Computed values

According to GGA-PBEsol, In_Sn (site 1 of 2) in monoclinic SnGe4 (space group Cm) (site fraction 1/6) has a substitutional energy of 0.3 eV.

According to r2SCAN meta-GGA, V_As^{0} (site 2 of 3) in monoclinic La4As3Se (space group P2/c) (32-atom cell, μi = μi(pure element)) has a formation energy of 4.4 eV.

According to HSE06 hybrid DFT, the (101) face of scheelite-type LiBiF4 (4.8-Å-thick slab) has an electron affinity of 1.6 eV.

According to r2SCAN meta-GGA, a sheet of rhombohedral Bi3S4 (space group R-3m) (1 monolayer) (remark: doubtful) has a work function Φ of 4.8 eV.

According to GGA-PBEsol, the (100) face of orthorhombic Mg2Cd3STe4 (space group Imm2) (4.5-Å-thick slab) has an ionisation energy of 5.8 eV.

According to BEEF-vdW, Sr2ZnSeO6 (space group Fm-3m) has a formation enthalpy of -1.8 eV atom⁻¹.

According to r2SCAN+rVV10, Li_i^{0} in cubic Rb2MgMnF6 (space group Fm-3m) (40 atoms per supercell) (remark: doubtful: the moment doesn't fit the electron count, so bands are partly filled on this k-mesh) has a total spin magnetic moment of the cell of 19.52 μ_B and a largest atomic spin magnetic moment of 4.286 μ_B.

At the BLYP level, Sb_Te (site 1 of 3) in tetragonal MgCd5Te6 (space group P-4m2) (site fraction 1/12) shows a calculated largest eigenvalue gap in the neighborhood of the Fermi level of 0.732 eV and a calculated energy gap between occupied and unoccupied states of 0.000 eV.

At the GGA-PBEsol level, rhombohedral Sc4RuZnGa2 (space group R-3m) shows an electronic DOS in a window of about ±0.4 eV centered on the Fermi energy of 0.481 states/eV per atom.

According to HSEsol, the (11-20) face of wurtzite MgS (space group P6_3mc) (6.0-Å-thick slab) has a calculated Eg^dir of 4.226 eV.

According to HSE06 hybrid DFT, the (110) face of tetragonal Ir5InAl4 (space group P4/mmm) (8.4-Å-thick slab) has a calculated E_gap of 0.0 eV.

According to mTASK, Cu substituting for Mg in wolframite-type MgWO4 (space group P2/c) (12.5% Cu) has a calculated energy gap between occupied and unoccupied states of 1.055 eV.